Calculated properties

ZnAg5Mg2 (Pbam) by DFT (r2SCAN) → average volume of magnesium atoms by Bader partitioning 6.0 Å^3, average volume of silver atoms by Bader partitioning 21.7 Å^3, average volume of zinc atoms by Bader partitioning 16.3 Å^3
Bi4Ba5 (Cmce) by r2SCAN+rVV10 → V/N 42.6 Å³ per atom
PtRh3La2Ge4 (P-4m2) by DFT (r2SCAN) → V/N 18.8 Å³ per atom
Ga4Pd8Ca (I4/mmm) by DFT (r2SCAN) → Drude plasma frequency 4.29 eV, Fermi-surface rms average of vF 5.94 ×10⁵ m/s, ρ·λ 16.6 ×10⁻¹⁶ Ω m², plasma frequency along the direction where it is lowest 4.24 eV, largest principal plasma frequency 4.32 eV, best-axis ρλ 16.0 ×10⁻¹⁶ Ω m²
Mg14CuAl (P-6m2) by DFT (r2SCAN) → abs. cross section per particle volume (small sphere in water, 400–700 nm) 5.1 μm²/μm³, abs. cross section per particle volume (small sphere in water, 700–1350 nm) 1.3 μm²/μm³
CaYIO6 (P-31c) by DFT (r2SCAN) → magnitude of CQ(O) 8.68 MHz, highest NQR transition frequency for O 2.59 MHz
ZrMg5Sc2 (Amm2) by DFT (r2SCAN) (remark: metallic, and in good metals electrons carry most of the heat) → bulk/shear modulus ratio 1.67, compressional wave velocity 5.86 km/s, speed of sound (transverse waves) 3.38 km/s, average sound velocity 3.76 km/s, Debye temperature θD 396 K, minimum lattice contribution to the thermal conductivity 0.88 W/mK
MnScGe (P4/nmm) by DFT (r2SCAN) → K0 88 GPa
Ba3BiFe2O8 (P-3m1) by r2SCAN+U shifted to the HSE06 gap → computed blueshift of the absorption onset from the bandgap 0.25 eV, direct absorption onset at α = 10 μm⁻¹ 1.90 eV, 589 nm absorption coefficient due to k-conserving transitions 15 per μm, theoretical maximum power conversion efficiency of a 0.5 μm thick solar cell from direct absorption 23.6 %
Co2Fe3SnP6O24 (P1) by r2SCAN+U → Drude plasma frequency 0.34 eV, Fermi-surface rms average of vF 0.49 ×10⁵ m/s, ρ·λ 233 ×10⁻¹⁶ Ω m², plasma frequency along the direction where it is lowest 0.18 eV, largest principal plasma frequency 0.46 eV, best-axis ρλ 135 ×10⁻¹⁶ Ω m²
K2SnS3 (potassium trithiostannate) (P-1) by r2SCAN+rVV10 → rate of change of the band gap with pressure 19.1 meV/GPa, computed derivative of the band gap with respect to ln V -0.36 eV, computed V(∂Eg^dir/∂V) -0.16 eV, K 19.0 GPa
CaMg14Co (Pm) by DFT (r2SCAN) → magnitude of CQ(Co) 26.6 MHz, highest NQR transition frequency for Co 5.22 MHz